First-principles data

HfZr6Zn5 (space group Immm) by r2SCAN meta-GGA -> CIE L* 78, CIELAB a* (+ red, − green) 1, CIELAB b* 3, colour coordinate C* (CIELAB) 3
ScTiIr (space group P-62m) by r2SCAN meta-GGA -> CIE L* 73, CIELAB a* (+ red, − green) 2, CIELAB b* -2, colour coordinate C* (CIELAB) 3
BaAg8Al4 (space group I4/mmm) by r2SCAN meta-GGA -> CIE L* 84, CIELAB a* (+ red, − green) 1, CIELAB b* 2, colour coordinate C* (CIELAB) 3
Y5RuZn4 (space group P4/mmm) by r2SCAN meta-GGA -> CIE L* 75, CIELAB a* (+ red, − green) 0.00, CIELAB b* 3, colour coordinate C* (CIELAB) 3